{"compound": "Pm-3m PrHg(100) on Im-3m Cr(100)", "method": "r²SCAN+rVV10", "work of separation [J/m2]": 2.25, "shortest interatomic distance across the interface [angstrom]": 2.84, "Φ(PrHg) − Φ(Cr) [eV]": -0.604}
{"compound": "LiTl(110) (Pm-3m)/Pd2Si(10-10) (P-62m) interface", "method": "r²SCAN+rVV10", "work of separation [J/m2]": 2.00, "shortest interatomic distance across the interface [angstrom]": 2.57, "Φ(LiTl) − Φ(Pd2Si) [eV]": -1.08}